With DFT (PBEsol), we obtain for niobium incorporated on the hafnium sublattice (site 1 of 2) in Hf2GeSiO8 (Cmm2) (1/8 substitution) (remark: doubtful) a maximum local spin moment of 0.367 μB.
Calculations on H2CuFe2As2O10 (P-1) with r²SCAN+rVV10 (remark: not the ground state) yield a maximum local spin moment of 4.032 μB.
Calculations on K2UBr6 (Fm-3m) with hybrid DFT (HSE06) yield a maximum local spin moment of 1.944 μB.
With DFT-LDA, we obtain for the (11-20) face of potassium hexafluoroiridate(V) (R-3m) (d_slab = 11.4 Å) a maximum local spin moment of 1.173 μB.